[DFT (PBEsol)] In-substituted wurtzite Al0.83Sc0.17N (4.17% cation-site substitution), stress-free, one quasi-random Al38Sc8In2N48 cell, uniform polarization reversal through the layered hexagonal structure (remark: the same calculation in r2SCAN+rVV10 missed its lab check; real films switch at far lower fields): forward intrinsic coercive field (maximum-slope estimate from the switching path) = 19.5 MV/cm, intrinsic coercive field from max. dE/dP along the path, backward switching = 19.5 MV/cm
[r2SCAN meta-GGA] Al,Si-codoped polar orthorhombic (Pca2_1) HfO2 with Al on 6.25% and Si on 3.12% of the cation sites and compensating vacancies on 1.56% of the O sites, stress-free, one quasi-random Hf29Al2SiO63 cell, uniform polarization reversal through the tetragonal structure (remark: the same calculation in r2SCAN+rVV10 missed its lab check; the tetragonal structure is distorted; real films switch at far lower fields): forward intrinsic coercive field (maximum-slope estimate from the switching path) = 17.0 MV/cm, intrinsic coercive field from max. dE/dP along the path, backward switching = 7.6 MV/cm
[r2SCAN+rVV10] polar Pca2₁ phase of Hf0.5Zr0.5O2 with 6.25 cat.% Er and compensating vacancies on 1.56% of O sites, stress-free, one quasi-random Hf15Zr15Er2O63 cell, uniform polarization reversal through the tetragonal structure (remark: this method missed its lab check; real films switch at far lower fields): forward intrinsic coercive field (maximum-slope estimate from the switching path) = 10.7 MV/cm, intrinsic coercive field from max. dE/dP along the path, backward switching = 8.9 MV/cm
[DFT (PBEsol)] ferroelectric HfO2 (space group Pca2_1) doped with aluminum at 12.5% of the cation sites in clusters of neighboring atoms and compensated by vacancies at 3.12% of the oxygen sites, stress-free, Hf28Al4O62 cell, uniform polarization reversal through the tetragonal structure (remark: the same calculation in r2SCAN+rVV10 missed its lab check; the tetragonal structure is distorted; real films switch at far lower fields): forward intrinsic coercive field (maximum-slope estimate from the switching path) = 33.6 MV/cm, intrinsic coercive field from max. dE/dP along the path, backward switching = 23.4 MV/cm